First-principles data

Calculations on beta-ZrSi (Cmcm) with r²SCAN (remark: metallic, and in good metals electrons carry most of the heat) yield an electron thermal conductivity k_e at room temperature (WF law) of 55 W m⁻¹ K⁻¹, a B/G of 1.53, a longitudinal speed of sound of 7.07 km s⁻¹, a S-wave velocity V_S of 4.18 km s⁻¹, an average acoustic velocity of 4.63 km s⁻¹, a Debye characteristic temperature of 530 K and a minimum lattice thermal conductivity of 1.3 W m⁻¹ K⁻¹.